Computed values

Sn<sub>4</sub>Ni<sub>2</sub>Ca<sub>3</sub> (C2/m, monoclinic), Ga replacing Sn (9-fold site), site fraction 1/16; HSE12; density of states within about 0.4 eV of the Fermi level: 0.335 states/eV per atom
BaMg2Au (R3m), Cd substituting for Au, 1 in 8; HSE06; density of states within about 0.4 eV of the Fermi level: 0.616 states/eV per atom
Sn<sub>2</sub>Pb<sub>3</sub>SeTe<sub>4</sub> (I4/mmm, tetragonal); PET-OMAD-S (machine-learned potential); elastic constant C44: 8.52 GPa; Poisson's ratio (Hill average): 0.286; longitudinal speed of sound in a polycrystal: 3.004 km/s; transverse speed of sound in a polycrystal: 1.645 km/s; elastic Debye temperature: 173.0 K
YbPb3 (Pm-3m), (111) surface, 8.3 Å film; r2SCAN (remark: doubtful); distance between the film's outermost nuclei: 5.714 Å; shortest distance between two atoms: 3.300 Å
Zn<sub>3</sub>S<sub>2</sub>Se (I-4m2, tetragonal), neutral antisite S on the Se sublattice, cell size N<sub>atoms</sub> = 30; PBEsol+U; calculated widest gap near the Fermi level: 1.881 eV; calculated gap between filled and empty levels: 1.881 eV
ZnIr<sub>3</sub>Y<sub>2</sub> (R-3m, rhombohedral); HSE12s; density of states within about 0.4 eV of the Fermi level: 0.520 states/eV per atom
YRhPt2 (P4/mmm), neutral Pt-on-Y antisite, 32-atom cell; r2SCAN; density of states within about 0.4 eV of the Fermi level: 0.854 states/eV per atom
In4P3As (R3m), (11-20) surface, 8.4 Å film; HSE06; mean distance to the nearest neighbour: 2.539 Å; distance between the film's outermost nuclei: 7.089 Å; shortest distance between two atoms: 2.514 Å
Cr<sub>2</sub>MnO<sub>8</sub> (P-3, trigonal), two-dimensional structure, 2L; LDA; largest spin moment on one atom: 2.665 μB
TiAs(001) (P2<sub>1</sub>3, cubic), 12.5 Å thick layer; r2SCAN; work function: 4.34 eV
ordered Cd<sub>0.5</sub>Hg<sub>0.5</sub>S<sub>0.25</sub>Te<sub>0.75</sub>(11-20) (R3m, rhombohedral), 4.5 Å thick layer; HSEsol; calculated smallest direct gap: 2.268 eV
Ca3La3Pd4 (C2), Pt substituting for Pd (site 1 of 3), 1 in 12; r2SCAN+SOC (remark: doubtful: it includes the strain energy of another functional's geometry); substitution energy: -0.76 eV
Ir<sub>2</sub>Fe (P-3m1, trigonal), Ru replacing Fe, site fraction 1/9; HSEsol; density of states within about 0.4 eV of the Fermi level: 0.681 states/eV per atom; spin polarisation near the Fermi level: 4.16 %; net spin moment of the cell: 27.13 μB; largest spin moment on one atom: 3.446 μB
Ti2WCuAl8 (Amm2), Ga substituting for Al (next to 8 Al, 1 Cu, 2 Ti and 1 W), 1 in 24; HSE06; substitution energy: 0.09 eV
TaWS3Se (Pm), neutral H interstitial, 24-atom cell; r2SCAN; density of states within about 0.4 eV of the Fermi level: 0.338 states/eV per atom
Lu<sub>2</sub>Te<sub>3</sub> (R-3, rhombohedral), Zr replacing Lu (site 2 of 3), site fraction 1/12; r2SCAN; lattice constant a: 7.394 Å; lattice constant c: 21.24 Å; mean distance from the doped site to its 6 nearest neighbours: 2.963 Å; change in volume per atom: -1.234 %
Ga<sub>2</sub>Cu<sub>12</sub>AuAg (Imm2, orthorhombic); r2SCAN; density of states within about 0.4 eV of the Fermi level: 0.264 states/eV per atom
Sn3Si2 (Imm2); PBEsol (remark: doubtful: it relaxed to a cell whose proportions differ from the given one's by over 8%); volume: 28.3 Å³ per atom
TiCrIr6 (P-6m2), neutral Cr-on-Ir antisite (site 1 of 2), 24-atom cell; PBEsol; density of states within about 0.4 eV of the Fermi level: 0.695 states/eV per atom; spin polarisation near the Fermi level: -3.93 %; net spin moment of the cell: 1.739 μB; largest spin moment on one atom: 1.747 μB
Ba5BiAs2 (I4/mcm), neutral Bi vacancy, 32-atom cell; SCAN+rVV10 (remark: doubtful: the average over energy may be far from the value at the Fermi level itself, and can even change the other way); density of states within about 0.4 eV of the Fermi level: 0.556 states/eV per atom
ordered In<sub>0.125</sub>Ga<sub>0.75</sub>Al<sub>0.125</sub>Sb (P1, triclinic), neutral vacancy on the Ga sublattice (site 5 of 6), 32-atom supercell, referenced to the pure elements; HSE06 (remark: doubtful: it includes the strain energy of another functional's geometry); defect formation energy: 3.04 eV
SnLaSe (P4/nmm, tetragonal), neutral vacancy on the La sublattice, cell size N<sub>atoms</sub> = 24; HSE06; density of states within about 0.4 eV of the Fermi level: 0.395 states/eV per atom
ordered Hf<sub>0.5</sub>Ti<sub>1.5</sub>N<sub>2</sub>Se (Cm, monoclinic); PBEsol; energy of formation: -1.47 eV per atom
Zn<sub>2</sub>Ca<sub>3</sub>Ge<sub>4</sub>(110) (C2/m, monoclinic), 11.7 Å thick layer; HSE06 (remark: doubtful: it includes the strain energy of another functional's geometry); surface energy: 0.75 J/m²